Relaxed structures from a DFT study of these cases:
- the reaction Ni(tfac)* + Htfac(g) → Ni(tfac)2* + H* (on O) (tfac = trifluoroacetylacetonate) at a top Ni atom (originally bonded to 5 O) on bare NiO(100)
- the reaction Ni(tfac)2* + 2 H* (on O) → Ni vacancy holding 2 H + Ni(tfac)2(g) (tfac = trifluoroacetylacetonate) at a top Ni atom (originally bonded to 5 O) on bare NiO(100)
- the reaction Ni* + 2 Htfac(g) → Ni vacancy holding 2 H + Ni(tfac)2(g) (tfac = trifluoroacetylacetonate) at a top Ni atom (originally bonded to 5 O) on bare NiO(100)
- the etch reaction NiO(s) + 2 Htfac(g) → Ni(tfac)2(g) + H2O(g) (tfac = trifluoroacetylacetonate) of bulk NiO (Fm-3m)
- a top Ni atom (originally bonded to 5 O) carrying 1 tfac (the surface has 1 H on its O atoms; tfac = trifluoroacetylacetonate) on bare NiO(100)
- a top Ni atom (originally bonded to 5 O) carrying 2 tfac (the surface has 2 H on its O atoms; tfac = trifluoroacetylacetonate) on bare NiO(100)

They can include metastable forms and reference structures, such as a clean host or a free molecule. Learned potentials proposed many of the starting structures, and made any amorphous part.

A slab (C10F6H10Ni80O84), relaxed in r2SCAN+rVV10 with the first 64 atoms held:
190
Lattice="11.7531 0 0 2.9383 11.7208 0 0 0 27.5" pbc="T T F"
O 0 0.001 6
O 2.938 0.001 6
O 5.876 0.001 6
O 8.815 0.001 6
Ni 1.469 1.471 6.013
Ni 4.407 1.471 6.012
Ni 7.346 1.471 6.012
Ni 10.284 1.471 6.012
O 2.938 2.932 6
O 5.876 2.932 6
O 8.815 2.932 6
O 11.753 2.932 6
Ni 1.469 4.401 6.013
Ni 4.407 4.401 6.013
Ni 7.346 4.401 6.013
Ni 10.284 4.401 6.013
O 2.938 5.862 6
O 5.876 5.862 6
O 8.815 5.862 6
O 11.753 5.862 6
Ni 4.407 7.331 6.013
Ni 7.346 7.331 6.013
Ni 10.284 7.331 6.013
Ni 13.222 7.331 6.013
O 2.938 8.792 6
O 5.877 8.792 6
O 8.815 8.792 6
O 11.753 8.792 6
Ni 4.407 10.261 6.013
Ni 7.346 10.261 6.013
Ni 10.284 10.261 6.013
Ni 13.222 10.261 6.013
Ni 2.938 2.915 8.049
Ni 5.877 2.915 8.049
Ni 8.815 2.915 8.049
Ni 11.753 2.915 8.049
Ni 2.938 5.845 8.049
Ni 5.877 5.845 8.049
Ni 8.815 5.845 8.049
Ni 11.753 5.845 8.049
Ni 2.938 8.775 8.049
Ni 5.877 8.775 8.049
Ni 8.815 8.775 8.049
Ni 11.753 8.775 8.049
Ni 2.938 11.705 8.049
Ni 5.876 11.705 8.049
Ni 8.815 11.705 8.049
Ni 11.753 11.705 8.049
O 1.469 1.448 8.062
O 4.407 1.448 8.061
O 7.346 1.448 8.061
O 10.284 1.448 8.062
O 1.469 4.378 8.062
O 4.407 4.378 8.062
O 7.346 4.378 8.062
O 10.284 4.378 8.062
O 4.407 7.308 8.062
O 7.346 7.308 8.062
O 10.284 7.308 8.062
O 13.222 7.308 8.062
O 4.407 10.238 8.062
O 7.346 10.238 8.062
O 10.284 10.238 8.062
O 13.222 10.238 8.062
Ni 1.47 1.439 10.131
Ni 4.406 1.441 10.129
Ni 7.347 1.44 10.127
Ni 10.286 1.439 10.127
O 2.943 2.908 10.131
O 5.881 2.909 10.131
O 8.813 2.91 10.131
O 11.75 2.903 10.127
Ni 1.468 4.371 10.132
Ni 4.409 4.373 10.133
Ni 7.346 4.372 10.136
Ni 10.284 4.371 10.124
O 2.935 5.829 10.119
O 5.892 5.828 10.133
O 8.809 5.842 10.134
O 11.75 5.835 10.123
Ni 4.405 7.306 10.119
Ni 7.344 7.305 10.134
Ni 10.283 7.304 10.126
Ni 13.224 7.307 10.128
O 2.935 8.776 10.142
O 5.887 8.773 10.145
O 8.806 8.769 10.134
O 11.748 8.769 10.125
Ni 4.405 10.225 10.148
Ni 7.34 10.233 10.141
Ni 10.284 10.234 10.125
Ni 13.229 10.225 10.141
O 2.942 11.694 10.132
O 5.874 11.69 10.135
O 8.813 11.697 10.13
O 11.755 11.695 10.13
O 4.433 7.282 12.113
O 1.466 1.431 12.195
O 4.416 1.437 12.193
O 7.355 1.438 12.191
O 10.281 1.438 12.189
Ni 2.935 2.904 12.2
Ni 5.882 2.902 12.211
Ni 8.816 2.896 12.201
Ni 11.756 2.894 12.209
O 1.458 4.355 12.201
O 4.437 4.378 12.225
O 7.325 4.401 12.231
O 10.272 4.363 12.188
Ni 8.815 5.828 12.21
Ni 11.753 5.821 12.191
Ni 2.952 5.851 12.188
Ni 5.842 5.858 12.196
O 7.32 7.293 12.235
O 10.274 7.302 12.187
O 13.202 7.303 12.185
Ni 5.84 8.729 12.232
Ni 8.815 8.77 12.208
Ni 11.752 8.771 12.199
O 7.333 10.206 12.232
O 10.28 10.236 12.191
O 13.234 10.208 12.223
Ni 2.938 11.677 12.207
Ni 5.877 11.687 12.218
Ni 8.817 11.697 12.202
Ni 11.765 11.684 12.208
Ni 2.976 8.706 12.27
O 4.418 10.201 12.254
O 2.862 5.764 14.144
Ni 1.472 1.421 14.249
Ni 4.413 1.448 14.25
Ni 7.36 1.414 14.242
Ni 10.293 1.408 14.242
O 2.93 2.879 14.221
O 5.897 2.882 14.249
Ni 10.301 4.331 14.228
O 11.712 5.814 14.224
Ni 7.48 7.288 14.248
Ni 10.299 7.285 14.232
Ni 13.13 7.304 14.224
Ni 10.308 10.227 14.24
O 5.897 11.717 14.241
O 14.667 11.699 14.226
O 8.838 2.868 14.257
O 11.743 2.876 14.264
Ni 1.442 4.344 14.301
Ni 4.385 4.326 14.277
Ni 7.418 4.271 14.271
O 8.85 5.809 14.272
O 2.92 8.716 14.318
O 8.866 8.763 14.263
O 11.728 8.767 14.253
Ni 13.225 10.209 14.29
Ni 4.365 10.279 14.324
Ni 7.42 10.309 14.281
O 8.847 11.704 14.258
O 11.758 11.683 14.254
O 6.091 8.815 14.405
O 6.036 5.753 14.52
Ni 3.664 7.072 15.289
H 5.71 8.615 15.283
H 5.85 5.947 15.455
O 4.013 4.756 16.345
O 4.441 10.14 16.306
O 1.973 7.009 16.384
O 5.112 7.469 16.611
F 4.247 2.123 16.686
C 2.963 4.163 16.701
F 13.254 10.374 16.731
C 1.662 4.668 16.826
C 13.018 6.03 16.773
H 11.326 7.324 16.824
F 2.093 1.905 16.874
H 10.922 5.586 17.012
C 3.136 2.699 17.173
H 12.667 3.975 17.192
F 11.587 0.333 17.263
C 11.639 6.371 17.255
C 3.743 9.867 17.301
C 14.278 10.775 17.546
C 4.744 7.701 17.823
C 3.964 8.803 18.184
H 11.664 6.482 18.344
F 3.258 2.696 18.518
H 4.788 5.699 18.528
C 5.143 6.684 18.842
F 13.809 10.711 18.799
H 6.235 6.628 18.867
H 3.491 8.813 19.155
H 4.775 6.921 19.837

A slab (C10F6H10Ni80O84), relaxed in r2SCAN+rVV10 with the first 64 atoms held:
190
Lattice="11.7531 0 0 2.9383 11.7208 0 0 0 27.5" pbc="T T F"
O 0 0.001 6
O 2.938 0.001 6
O 5.876 0.001 6
O 8.815 0.001 6
Ni 1.469 1.471 6.013
Ni 4.407 1.471 6.012
Ni 7.346 1.471 6.012
Ni 10.284 1.471 6.012
O 2.938 2.932 6
O 5.876 2.932 6
O 8.815 2.932 6
O 11.753 2.932 6
Ni 1.469 4.401 6.013
Ni 4.407 4.401 6.013
Ni 7.346 4.401 6.013
Ni 10.284 4.401 6.013
O 2.938 5.862 6
O 5.876 5.862 6
O 8.815 5.862 6
O 11.753 5.862 6
Ni 4.407 7.331 6.013
Ni 7.346 7.331 6.013
Ni 10.284 7.331 6.013
Ni 13.222 7.331 6.013
O 2.938 8.792 6
O 5.877 8.792 6
O 8.815 8.792 6
O 11.753 8.792 6
Ni 4.407 10.261 6.013
Ni 7.346 10.261 6.013
Ni 10.284 10.261 6.013
Ni 13.222 10.261 6.013
Ni 2.938 2.915 8.049
Ni 5.877 2.915 8.049
Ni 8.815 2.915 8.049
Ni 11.753 2.915 8.049
Ni 2.938 5.845 8.049
Ni 5.877 5.845 8.049
Ni 8.815 5.845 8.049
Ni 11.753 5.845 8.049
Ni 2.938 8.775 8.049
Ni 5.877 8.775 8.049
Ni 8.815 8.775 8.049
Ni 11.753 8.775 8.049
Ni 2.938 11.705 8.049
Ni 5.876 11.705 8.049
Ni 8.815 11.705 8.049
Ni 11.753 11.705 8.049
O 1.469 1.448 8.062
O 4.407 1.448 8.061
O 7.346 1.448 8.061
O 10.284 1.448 8.062
O 1.469 4.378 8.062
O 4.407 4.378 8.062
O 7.346 4.378 8.062
O 10.284 4.378 8.062
O 4.407 7.308 8.062
O 7.346 7.308 8.062
O 10.284 7.308 8.062
O 13.222 7.308 8.062
O 4.407 10.238 8.062
O 7.346 10.238 8.062
O 10.284 10.238 8.062
O 13.222 10.238 8.062
Ni 1.466 1.441 10.123
Ni 4.41 1.439 10.119
Ni 7.35 1.441 10.123
Ni 10.282 1.445 10.127
O 2.94 2.904 10.118
O 5.883 2.903 10.12
O 8.813 2.912 10.13
O 11.748 2.907 10.126
Ni 1.468 4.372 10.131
Ni 4.414 4.375 10.125
Ni 7.342 4.381 10.139
Ni 10.282 4.377 10.131
O 2.929 5.832 10.12
O 5.887 5.832 10.139
O 8.812 5.844 10.137
O 11.754 5.842 10.133
Ni 4.411 7.298 10.119
Ni 7.338 7.301 10.142
Ni 10.283 7.303 10.135
Ni 13.224 7.301 10.136
O 2.93 8.78 10.139
O 5.883 8.779 10.145
O 8.811 8.764 10.138
O 11.757 8.765 10.135
Ni 4.407 10.23 10.142
Ni 7.344 10.227 10.139
Ni 10.285 10.225 10.129
Ni 13.224 10.228 10.137
O 2.938 11.691 10.13
O 5.872 11.69 10.13
O 8.817 11.69 10.127
O 11.757 11.692 10.13
O 4.4 7.31 12.11
O 1.46 1.432 12.181
O 4.421 1.426 12.172
O 7.355 1.429 12.186
O 10.271 1.443 12.189
Ni 2.934 2.892 12.18
Ni 5.893 2.894 12.188
Ni 8.809 2.914 12.209
Ni 11.749 2.904 12.206
O 4.427 4.344 12.179
O 1.464 4.354 12.197
O 7.334 4.387 12.218
O 10.28 4.373 12.2
Ni 2.968 5.838 12.193
Ni 8.808 5.833 12.218
Ni 11.763 5.826 12.211
O 7.321 7.309 12.232
O 10.28 7.296 12.205
O 13.24 7.314 12.232
Ni 2.974 8.721 12.204
Ni 5.836 8.728 12.233
Ni 8.811 8.756 12.223
Ni 11.762 8.755 12.221
O 7.333 10.205 12.227
O 10.29 10.225 12.196
O 13.252 10.2 12.231
Ni 2.931 11.691 12.204
Ni 5.881 11.687 12.199
Ni 8.824 11.684 12.196
Ni 11.758 11.688 12.199
Ni 5.829 5.867 12.273
O 4.401 10.202 12.266
O 2.976 0.011 14.217
O 11.716 0.017 14.224
Ni 1.459 1.43 14.227
Ni 4.426 1.417 14.215
Ni 7.361 1.426 14.236
Ni 10.275 1.452 14.24
O 2.939 2.833 14.205
O 5.906 2.846 14.239
Ni 4.435 4.236 14.204
O 2.896 5.703 14.153
O 11.748 5.812 14.245
Ni 10.296 10.2 14.244
O 8.813 2.903 14.262
O 11.739 2.89 14.262
Ni 1.464 4.309 14.29
Ni 7.339 4.347 14.27
Ni 10.283 4.356 14.254
O 5.872 5.798 14.347
O 8.815 5.817 14.27
Ni 7.37 7.241 14.26
Ni 13.22 7.24 14.285
Ni 10.299 7.281 14.262
O 8.839 8.741 14.273
O 11.76 8.752 14.261
Ni 7.43 10.286 14.277
Ni 13.158 10.29 14.273
Ni 4.418 10.366 14.33
O 8.851 11.687 14.255
O 11.737 11.696 14.253
O 6.027 8.868 14.394
O 2.85 8.871 14.496
H 5.644 8.613 15.261
Ni 4.15 6.407 15.427
H 3.074 8.723 15.427
O 4.438 10.561 16.348
O 4.206 4.65 16.363
O 2.143 6.787 16.411
O 4.907 7.781 16.573
H 2.747 1.87 16.823
H 4.496 2.269 16.838
C 3.215 3.963 16.765
C 1.478 5.775 16.775
F 11.293 7.197 16.786
C 1.883 4.441 16.872
F 10.931 5.068 17.005
C 3.506 2.56 17.193
H 1.149 3.732 17.238
C 11.798 6.06 17.278
F 0.526 0.935 17.515
C 4.246 10.397 17.564
C 4.67 7.977 17.818
H 3.493 2.501 18.285
C 4.377 9.238 18.338
C 3.824 11.666 18.344
H 5.457 6.092 18.426
F 11.835 6.192 18.62
H 3.716 6.258 18.611
C 4.669 6.784 18.723
F 1.906 0.404 19.101
F 14.545 11.434 19.171
H 4.185 9.317 19.399
H 4.782 7.067 19.768

A slab (C10F6H10Ni80O84), relaxed in r2SCAN+rVV10 with the first 64 atoms held:
190
Lattice="11.7531 0 0 2.9383 11.7208 0 0 0 27.5" pbc="T T F"
O 0 0.001 6
O 2.938 0.001 6
O 5.876 0.001 6
O 8.815 0.001 6
Ni 1.469 1.471 6.013
Ni 4.407 1.471 6.012
Ni 7.346 1.471 6.012
Ni 10.284 1.471 6.012
O 2.938 2.932 6
O 5.876 2.932 6
O 8.815 2.932 6
O 11.753 2.932 6
Ni 1.469 4.401 6.013
Ni 4.407 4.401 6.013
Ni 7.346 4.401 6.013
Ni 10.284 4.401 6.013
O 2.938 5.862 6
O 5.876 5.862 6
O 8.815 5.862 6
O 11.753 5.862 6
Ni 4.407 7.331 6.013
Ni 7.346 7.331 6.013
Ni 10.284 7.331 6.013
Ni 13.222 7.331 6.013
O 2.938 8.792 6
O 5.877 8.792 6
O 8.815 8.792 6
O 11.753 8.792 6
Ni 4.407 10.261 6.013
Ni 7.346 10.261 6.013
Ni 10.284 10.261 6.013
Ni 13.222 10.261 6.013
Ni 2.938 2.915 8.049
Ni 5.877 2.915 8.049
Ni 8.815 2.915 8.049
Ni 11.753 2.915 8.049
Ni 2.938 5.845 8.049
Ni 5.877 5.845 8.049
Ni 8.815 5.845 8.049
Ni 11.753 5.845 8.049
Ni 2.938 8.775 8.049
Ni 5.877 8.775 8.049
Ni 8.815 8.775 8.049
Ni 11.753 8.775 8.049
Ni 2.938 11.705 8.049
Ni 5.876 11.705 8.049
Ni 8.815 11.705 8.049
Ni 11.753 11.705 8.049
O 1.469 1.448 8.062
O 4.407 1.448 8.061
O 7.346 1.448 8.061
O 10.284 1.448 8.062
O 1.469 4.378 8.062
O 4.407 4.378 8.062
O 7.346 4.378 8.062
O 10.284 4.378 8.062
O 4.407 7.308 8.062
O 7.346 7.308 8.062
O 10.284 7.308 8.062
O 13.222 7.308 8.062
O 4.407 10.238 8.062
O 7.346 10.238 8.062
O 10.284 10.238 8.062
O 13.222 10.238 8.062
Ni 1.465 1.44 10.127
Ni 4.408 1.439 10.122
Ni 7.349 1.44 10.122
Ni 10.284 1.444 10.127
O 2.938 2.902 10.12
O 5.881 2.901 10.119
O 8.814 2.912 10.129
O 11.75 2.908 10.129
Ni 1.469 4.373 10.133
Ni 4.412 4.374 10.124
Ni 7.341 4.38 10.136
Ni 10.283 4.376 10.128
O 2.928 5.83 10.122
O 5.888 5.832 10.137
O 8.813 5.844 10.135
O 11.753 5.842 10.133
Ni 4.412 7.298 10.117
Ni 7.338 7.301 10.141
Ni 10.284 7.303 10.133
Ni 13.226 7.301 10.133
O 2.93 8.78 10.138
O 5.883 8.781 10.146
O 8.811 8.765 10.138
O 11.756 8.765 10.137
Ni 4.407 10.231 10.142
Ni 7.343 10.228 10.139
Ni 10.285 10.226 10.129
Ni 13.225 10.229 10.138
O 2.938 11.692 10.134
O 5.873 11.692 10.133
O 8.816 11.689 10.129
O 11.756 11.691 10.13
O 4.405 7.308 12.105
O 1.457 1.432 12.19
O 4.419 1.424 12.18
O 7.358 1.426 12.183
O 10.274 1.443 12.191
Ni 2.932 2.893 12.182
Ni 5.892 2.891 12.183
Ni 8.809 2.911 12.205
Ni 11.751 2.907 12.208
O 4.422 4.344 12.175
O 1.464 4.362 12.202
O 7.337 4.382 12.212
O 10.279 4.376 12.195
Ni 2.976 5.842 12.202
Ni 8.806 5.832 12.214
Ni 11.761 5.828 12.21
O 7.325 7.304 12.23
O 10.285 7.297 12.201
O 13.236 7.311 12.219
Ni 2.979 8.722 12.207
Ni 5.836 8.726 12.232
Ni 8.808 8.755 12.222
Ni 11.761 8.756 12.223
O 7.331 10.205 12.226
O 10.29 10.222 12.2
O 13.246 10.204 12.231
Ni 5.88 11.69 12.206
Ni 8.82 11.685 12.199
Ni 11.757 11.688 12.2
Ni 14.683 11.694 12.213
Ni 5.832 5.862 12.267
O 4.4 10.213 12.259
O 2.968 0.007 14.231
Ni 1.466 1.446 14.243
Ni 4.422 1.423 14.237
Ni 7.354 1.423 14.236
Ni 10.273 1.457 14.239
O 2.929 2.849 14.208
O 5.911 2.841 14.22
Ni 4.433 4.224 14.196
Ni 10.281 4.354 14.24
O 2.91 5.73 14.176
Ni 10.287 7.278 14.248
Ni 10.288 10.2 14.244
O 11.713 0.024 14.255
O 8.815 2.899 14.259
O 11.738 2.904 14.265
Ni 1.466 4.335 14.288
Ni 7.34 4.334 14.267
O 5.883 5.767 14.335
O 8.82 5.812 14.27
O 11.744 5.823 14.256
Ni 7.367 7.23 14.266
Ni 13.227 7.237 14.251
O 8.839 8.737 14.272
O 11.754 8.743 14.283
Ni 7.421 10.281 14.276
Ni 13.148 10.295 14.272
Ni 4.406 10.372 14.32
O 8.847 11.681 14.253
O 11.734 11.698 14.26
O 6.04 8.837 14.378
O 2.823 8.871 14.406
H 5.682 8.612 15.263
H 3.086 8.666 15.314
Ni 4.248 6.348 15.479
O 4.161 4.533 16.345
O 4.5 10.064 16.293
O 2.489 6.935 16.459
F 4.183 1.932 16.69
O 5.329 7.498 16.667
F 2.01 1.887 16.801
C 3.06 4.054 16.75
H 11.851 7.579 16.847
C 1.84 4.695 16.938
C 1.633 6.1 16.877
C 3.112 2.575 17.176
H 11.266 5.931 17.226
H 0.023 0.072 17.259
H 12.777 4.096 17.321
C 12.078 6.644 17.364
C 4.189 10.067 17.503
C 5.055 7.801 17.877
C 3.404 11.216 18.069
H 12.168 6.859 18.434
C 4.56 8.992 18.359
F 3.178 2.489 18.516
F 6.201 5.818 18.51
H 1.136 0.148 18.636
H 14.387 10.865 18.758
C 5.228 6.652 18.882
F 4.087 5.928 18.97
H 4.361 9.077 19.418
F 5.509 7.087 20.122

A slab (C10F6H10Ni80O84), relaxed in r2SCAN+rVV10 with the first 64 atoms held:
190
Lattice="11.7531 0 0 2.9383 11.7208 0 0 0 27.5" pbc="T T F"
O 0 0.001 6
O 2.938 0.001 6
O 5.876 0.001 6
O 8.815 0.001 6
Ni 1.469 1.471 6.013
Ni 4.407 1.471 6.012
Ni 7.346 1.471 6.012
Ni 10.284 1.471 6.012
O 2.938 2.932 6
O 5.876 2.932 6
O 8.815 2.932 6
O 11.753 2.932 6
Ni 1.469 4.401 6.013
Ni 4.407 4.401 6.013
Ni 7.346 4.401 6.013
Ni 10.284 4.401 6.013
O 2.938 5.862 6
O 5.876 5.862 6
O 8.815 5.862 6
O 11.753 5.862 6
Ni 4.407 7.331 6.013
Ni 7.346 7.331 6.013
Ni 10.284 7.331 6.013
Ni 13.222 7.331 6.013
O 2.938 8.792 6
O 5.877 8.792 6
O 8.815 8.792 6
O 11.753 8.792 6
Ni 4.407 10.261 6.013
Ni 7.346 10.261 6.013
Ni 10.284 10.261 6.013
Ni 13.222 10.261 6.013
Ni 2.938 2.915 8.049
Ni 5.877 2.915 8.049
Ni 8.815 2.915 8.049
Ni 11.753 2.915 8.049
Ni 2.938 5.845 8.049
Ni 5.877 5.845 8.049
Ni 8.815 5.845 8.049
Ni 11.753 5.845 8.049
Ni 2.938 8.775 8.049
Ni 5.877 8.775 8.049
Ni 8.815 8.775 8.049
Ni 11.753 8.775 8.049
Ni 2.938 11.705 8.049
Ni 5.876 11.705 8.049
Ni 8.815 11.705 8.049
Ni 11.753 11.705 8.049
O 1.469 1.448 8.062
O 4.407 1.448 8.061
O 7.346 1.448 8.061
O 10.284 1.448 8.062
O 1.469 4.378 8.062
O 4.407 4.378 8.062
O 7.346 4.378 8.062
O 10.284 4.378 8.062
O 4.407 7.308 8.062
O 7.346 7.308 8.062
O 10.284 7.308 8.062
O 13.222 7.308 8.062
O 4.407 10.238 8.062
O 7.346 10.238 8.062
O 10.284 10.238 8.062
O 13.222 10.238 8.062
Ni 1.466 1.44 10.127
Ni 4.408 1.438 10.123
Ni 7.349 1.44 10.122
Ni 10.284 1.444 10.127
O 2.937 2.903 10.121
O 5.881 2.902 10.118
O 8.813 2.911 10.129
O 11.748 2.908 10.128
Ni 1.469 4.373 10.133
Ni 4.412 4.374 10.124
Ni 7.342 4.38 10.137
Ni 10.283 4.376 10.128
O 2.929 5.831 10.122
O 5.888 5.832 10.137
O 8.814 5.843 10.135
O 11.754 5.841 10.133
Ni 4.412 7.298 10.117
Ni 7.338 7.301 10.142
Ni 10.284 7.304 10.133
Ni 13.225 7.301 10.133
O 2.929 8.78 10.138
O 5.882 8.781 10.143
O 8.81 8.765 10.138
O 11.756 8.766 10.137
Ni 4.407 10.231 10.142
Ni 7.343 10.228 10.14
Ni 10.285 10.226 10.13
Ni 13.225 10.229 10.138
O 2.939 11.693 10.134
O 5.874 11.692 10.131
O 8.818 11.69 10.129
O 11.758 11.692 10.13
O 4.405 7.309 12.104
O 1.457 1.432 12.19
O 4.419 1.424 12.18
O 7.359 1.427 12.184
O 10.274 1.443 12.192
Ni 2.932 2.893 12.182
Ni 5.892 2.891 12.183
Ni 8.809 2.911 12.206
Ni 11.751 2.907 12.208
O 4.423 4.345 12.176
O 1.464 4.362 12.202
O 7.337 4.383 12.212
O 10.28 4.375 12.196
Ni 2.975 5.842 12.201
Ni 8.806 5.832 12.214
Ni 11.761 5.827 12.21
O 7.325 7.305 12.231
O 10.285 7.297 12.201
O 13.236 7.311 12.219
Ni 2.978 8.722 12.207
Ni 5.835 8.727 12.232
Ni 8.808 8.755 12.222
Ni 11.761 8.756 12.223
O 7.33 10.204 12.227
O 10.29 10.222 12.2
O 13.247 10.205 12.231
Ni 5.881 11.689 12.206
Ni 8.82 11.684 12.199
Ni 11.757 11.688 12.2
Ni 14.683 11.695 12.213
Ni 5.832 5.862 12.267
O 4.4 10.212 12.26
O 2.969 0.007 14.23
Ni 1.466 1.445 14.242
Ni 4.423 1.423 14.236
Ni 7.354 1.423 14.236
Ni 10.273 1.457 14.239
O 2.931 2.849 14.208
O 5.911 2.841 14.22
Ni 4.434 4.224 14.196
Ni 10.281 4.354 14.24
O 2.91 5.729 14.174
Ni 10.288 7.278 14.248
Ni 10.288 10.201 14.245
O 11.712 0.024 14.255
O 8.815 2.899 14.259
O 11.738 2.903 14.266
Ni 1.466 4.334 14.289
Ni 7.339 4.335 14.267
O 5.882 5.768 14.335
O 8.821 5.813 14.27
O 11.745 5.823 14.255
Ni 7.367 7.231 14.266
Ni 13.228 7.237 14.252
O 8.84 8.737 14.273
O 11.756 8.743 14.283
Ni 7.421 10.282 14.276
Ni 13.148 10.294 14.273
Ni 4.407 10.374 14.32
O 8.847 11.681 14.253
O 11.734 11.698 14.261
O 6.041 8.837 14.378
O 2.826 8.874 14.409
H 5.682 8.612 15.262
H 3.083 8.667 15.319
Ni 4.242 6.351 15.476
O 4.159 4.539 16.346
O 4.507 10.081 16.293
O 2.473 6.933 16.452
F 4.193 1.938 16.688
C 3.06 4.055 16.749
O 5.313 7.507 16.664
F 2.021 1.882 16.813
H 11.836 7.568 16.849
C 1.836 4.689 16.933
C 1.622 6.094 16.872
H 11.755 0.074 17.241
C 3.122 2.577 17.179
H 11.256 5.915 17.212
H 12.776 4.087 17.317
C 12.064 6.631 17.359
C 4.176 10.078 17.498
C 5.033 7.809 17.874
C 3.38 11.222 18.057
H 12.149 6.836 18.431
C 4.537 9 18.355
F 3.197 2.497 18.518
F 6.169 5.821 18.507
H 1.104 0.161 18.625
H 14.36 10.869 18.74
C 5.2 6.659 18.878
F 4.055 5.94 18.966
H 4.33 9.082 19.413
F 5.481 7.092 20.119
